Computed values

| formula | symmetry | experiment | functional | remark | result |
|---|---|---|---|---|---|
| Cs₃ErAs₂ (cesium erbium arsenide) | Ibam | - | HSE | 4f levels left out | calculated smallest valence-to-conduction band separation at the same k-point 1.19 eV; calculated band gap with SOC 1.18 eV |
| CTAS (Ca₃Al₃TaSi₂O₁₄) | - | density = 4.04 g/cm³ (langasite type, single crystal, 298 K) | HSE | - | calculated smallest valence-to-conduction band separation at the same k-point 6.55 eV; calculated band gap with SOC 6.42 eV; volumetric mass density 4.01 g/cc; energy above the lowest-energy combination of other phases 1 meV/atom |
| Ba₄Al₅SiAsO₁₂ | I4̄ | - | HSE | - | calculated smallest valence-to-conduction band separation at the same k-point 2.17 eV; calculated band gap with SOC 2.12 eV |
| Ba₃InSb₃ (barium indium antimonide) | Cmce | - | HSE | - | calculated smallest valence-to-conduction band separation at the same k-point 0.70 eV; calculated band gap with SOC 0.51 eV |
| PoO₂ | Pbca | - | HSE | - | calculated smallest valence-to-conduction band separation at the same k-point 3.51 eV |
| Mg₂ZrV₂O₆ (magnesium zirconium vanadium oxide) | Pnma | - | r2SCAN+U | - | calculated smallest valence-to-conduction band separation at the same k-point 2.45 eV |
| Tl₆W₂TeO₁₈ | P321 | - | HSE | - | calculated smallest valence-to-conduction band separation at the same k-point 1.95 eV; calculated band gap with SOC 1.95 eV |
| Cu₂ZnSiTe₄ | Pc | Cu2ZnSiTe4 (stannite, I-42m): band gap = 1.47 eV (300 K, direct) | HSE | - | calculated smallest valence-to-conduction band separation at the same k-point 1.55 eV; calculated band gap with SOC 1.10 eV |
| SrZrN2 | R-3m | - | r2SCANh | - | calculated smallest valence-to-conduction band separation at the same k-point 1.72 eV; calculated band gap with SOC 1.16 eV; volumetric mass density 5.92 g/cc; energy above the lowest-energy combination of other phases -88 meV/atom |
| GaAl₃Sb₄ (gallium aluminum antimonide) | P4̄3m | - | HSE | - | calculated smallest valence-to-conduction band separation at the same k-point 1.34 eV |
| Sc₃GaO₆ (scandium gallium oxide) | R3̄ | - | r²SCAN | - | calculated smallest valence-to-conduction band separation at the same k-point 5.06 eV |
| Sr₃Bi₂Al₂O₃ (strontium bismuth aluminum oxide) | P3 | - | r2SCANh | - | calculated smallest valence-to-conduction band separation at the same k-point 1.60 eV; calculated band gap with SOC 1.16 eV; volumetric mass density 4.78 g/cc; energy above the lowest-energy combination of other phases 126 meV/atom |